We ran r²SCAN+SOC on B substituting for N in Hf3AlN (Cmcm) (1 in 6) (remark: doubtful: it includes the strain energy of another functional's geometry) and found that its substitutional energy is 2.76 eV.
When Ge(Ga) (next to 4 Sb) in ordered GaP0.2Sb0.8 (No. 82) (1 of 20 replaced) is calculated with HSE06 hybrid DFT, the calculated widest band gap in the vicinity of the Fermi level is 0.832 eV and the calculated highest occupied to lowest unoccupied eigenvalue gap is 0.000 eV.
We ran DFT (PBEsol) on TiNbO4 (No. 51) (remark: doubtful) and found that its mean atomic volume is 17.9 Å³ per atom.
We ran r2SCAN meta-GGA on Mn3Au4 (I4/mmm) (remark: not the ground state) and found that its softest optical mode frequency at q = 0 (negative if unstable) is 55.56 1/cm.